Computed values

HSE06 on r2SCAN geometries run on am-InGaZnO4, O atom (bonded to 1 In, 1 Ga and 2 Zn; 2.73 Å from the defect) at an O vacancy holding two H (charge +2; as one H on metal and a hydroxyl; the missing O was bonded to 2 In, 1 Ga and 1 Zn; nearest metals Ga at 2.0 Å, In at 2.2 Å, Zn at 2.5 Å, In at 2.5 Å and Zn at 3.2 Å) (remark: such values missed their lab check; a learned potential made the glass) finished: ¹⁷O C_Q = 3.46 MHz